First-principles data

compound & space group & case & theory & remark & result \\
\hline
trigonal Pb3S2Se & P-3m1 & (10-10) slab, 11.0-Å-thick slab & PBEsol & - & surface energy 0.5 J/m2 \\
trigonal InGa4AlN6 & P3m1 & substitutional Fe impurity at the Ga site (site 2 of 4), Fe doping level: 25% & r2SCAN & doubtful: the moment doesn't fit the electron count, so bands are partly filled on this k-mesh & calculated gap between the highest occupied and lowest unoccupied levels 0.000 eV \\
Li2NbBiO6 & R-3 & - & PBE & - & effective mass of electrons 0.70 m₀ \\
S phase (MgCuAl2) & - & (001) slab, 10.6-Å-thick slab & BLYP & doubtful: it includes the strain energy of another functional's geometry & surface energy 1.0 J/m2 \\
LiFeO2 & I41/amd & (001) surface, 8.1 Å film & CHGNet 0.3.0 (machine-learned potential) & - & surface energy 0.6 J/m2 \\
tetragonal Li3Cl2I & I4/mmm & - & PBEsol & - & V/N 20 A^3/atom \\
rhombohedral PbCdS2 & R-3m & substitutional Bi impurity at the Pb site, substitution level 1/7 & rSCAN & doubtful: it includes the strain energy of another functional's geometry & energy of substitution 1.5 eV \\
TaNb4N5 & I4/m & (001) surface, 4.3 Å film & PBE & doubtful: it includes the strain energy of another functional's geometry & surface energy 1.0 J/m2 \\
trigonal PdPtSbBi & P3m1 & (11-20) slab, 8.4-Å-thick slab & MACE-MPA-0 (machine-learned potential) & - & surface energy 0.6 J/m2 \\
trigonal Pb3Hf2TiO9 & P3m1 & - & SevenNet-0 (machine-learned potential) & - & ΔEf -2.5 eV per atom \\
WC-type TaC & P-6m2 & (11-20) surface, 10.6 Å film & PBE & - & calculated VBM–CBM gap 0.0 eV \\
rhombohedral Mg4AlIn3 & R-3m & - & PBEsol & - & V/N 22 A^3/atom \\